{"formula": "amorphous In-Zn oxide (In:Zn = 2:1)", "case": "In atom (bonded to 5 O at 2.06 to 2.28 Å), defect-free, quenched sample 4", "xc": "r²SCAN with semicore states", "remark": "such values missed their lab check, which had only other elements; a learned potential made the glass; the sign means little, as η is near 1", "quadrupole coupling C_Q of ¹¹⁵In [MHz]": -215}